- dihafnium sulfide [P6$_3$/mmc, hexagonal]: DFT (r2SCAN) shear modulus G 81.0 GPa, Young's modulus E 204 GPa, transverse contraction ratio 0.26, crystallographic density D$_x$ 11.1 g/cm^3, K 138 GPa, universal elastic anisotropy (A$_U$) 0.35; vs observed: density = 11 g/cm³ (x-ray)
- Sr$_3$La$_2$CoFe$_4$O$_{15}$ [R$\bar{3}$m, rhombohedral]: r²SCAN+U shear modulus G 98.7 GPa, Young's modulus E 249 GPa, transverse contraction ratio 0.26, crystallographic density D$_x$ 6.11 g/cm^3, K 174 GPa, universal elastic anisotropy (A$_U$) 0.06
- ZnF2 [Pbcn]: DFT (r2SCAN) shear modulus G 35.6 GPa, Young's modulus E 96.5 GPa, transverse contraction ratio 0.35, crystallographic density D$_x$ 5.05 g/cm^3, K 110 GPa, universal elastic anisotropy (A$_U$) 0.41; vs observed: ZnF2 (P42/mnm): shear modulus = 39.4 GPa, bulk modulus = 105.2 GPa (adiabatic); ZnF2 (rutile, P42/mnm): Poisson's ratio = 0.334 (296 K, Hill average from single-crystal elastic constants, ultrasonic pulse), density = 4.96 g/cm³ (X-ray)
- Y8BTe4Se3 [R-3m]: r²SCAN+rVV10 shear modulus G 45.7 GPa, Young's modulus E 114 GPa, transverse contraction ratio 0.24, crystallographic density D$_x$ 5.90 g/cm^3, K 73.5 GPa, universal elastic anisotropy (A$_U$) 0.79
- Ba8As4OF2 [I4/mmm]: r²SCAN+rVV10 shear modulus G 12.2 GPa, Young's modulus E 33.6 GPa, transverse contraction ratio 0.37, crystallographic density D$_x$ 5.20 g/cm^3, K 44.5 GPa, universal elastic anisotropy (A$_U$) 7.9
- Pd$_8$ZnSb$_2$ [Immm, orthorhombic]: DFT (r2SCAN) shear modulus G 45.4 GPa, Young's modulus E 124 GPa, transverse contraction ratio 0.36, crystallographic density D$_x$ 10.8 g/cm^3, K 151 GPa, universal elastic anisotropy (A$_U$) 0.69
- Sr$_2$Ir$_3$PtGe$_4$ [P$\bar{4}$m2, tetragonal]: DFT (r2SCAN) shear modulus G 35.2 GPa, Young's modulus E 96.9 GPa, transverse contraction ratio 0.38, crystallographic density D$_x$ 10.9 g/cm^3, K 132 GPa, universal elastic anisotropy (A$_U$) 0.94
- La$_2$Pd$_9$Bi [P4/mmm, tetragonal]: DFT (r2SCAN) shear modulus G 45.2 GPa, Young's modulus E 121 GPa, transverse contraction ratio 0.34, crystallographic density D$_x$ 11 g/cm^3, K 125 GPa, universal elastic anisotropy (A$_U$) 0.08
- Fe2RhPt [P4/mmm]: DFT (r2SCAN) shear modulus G 98.1 GPa, Young's modulus E 255 GPa, transverse contraction ratio 0.30, crystallographic density D$_x$ 12.6 g/cm^3, K 215 GPa, universal elastic anisotropy (A$_U$) 1.0
- Ti$_2$In$_3$ [P4/m, tetragonal]: DFT (r2SCAN) shear modulus G 53.0 GPa, Young's modulus E 132 GPa, transverse contraction ratio 0.25, crystallographic density D$_x$ 7.36 g/cm^3, K 87.5 GPa, universal elastic anisotropy (A$_U$) 0.22
- Y$_3$Sc$_2$ [R$\bar{3}$m, rhombohedral]: DFT (r2SCAN) shear modulus G 25.7 GPa, Young's modulus E 64.1 GPa, transverse contraction ratio 0.25, crystallographic density D$_x$ 3.92 g/cm^3, K 42.3 GPa, universal elastic anisotropy (A$_U$) 1.6
- Nb₂AuN [Cmcm]: DFT (r2SCAN) shear modulus G 72.2 GPa, Young's modulus E 195 GPa, transverse contraction ratio 0.35, crystallographic density D$_x$ 11.5 g/cm^3, K 214 GPa, universal elastic anisotropy (A$_U$) 0.76
- Mn$_7$FeO$_{10}$Cl$_3$ [Fm$\bar{3}$m, cubic]: r²SCAN+U shear modulus G 56.1 GPa, Young's modulus E 148 GPa, transverse contraction ratio 0.32, crystallographic density D$_x$ 4.13 g/cm^3, K 136 GPa, universal elastic anisotropy (A$_U$) 0.00
- Cu$_5$InP [P4/mmm, tetragonal]: DFT (r2SCAN) shear modulus G 46.4 GPa, Young's modulus E 124 GPa, transverse contraction ratio 0.34, crystallographic density D$_x$ 8.04 g/cm^3, K 128 GPa, universal elastic anisotropy (A$_U$) 0.09
- Fe$_3$CuSb$_{12}$ [R$\bar{3}$, rhombohedral]: DFT (r2SCAN) shear modulus G 54.9 GPa, Young's modulus E 134 GPa, transverse contraction ratio 0.22, crystallographic density D$_x$ 7.30 g/cm^3, K 79.8 GPa, universal elastic anisotropy (A$_U$) 0.20
- Ca$_2$Ir$_2$GaGe$_3$ [Cm, monoclinic]: DFT (r2SCAN) shear modulus G 40.7 GPa, Young's modulus E 103 GPa, transverse contraction ratio 0.27, crystallographic density D$_x$ 8.26 g/cm^3, K 67.1 GPa, universal elastic anisotropy (A$_U$) 1.5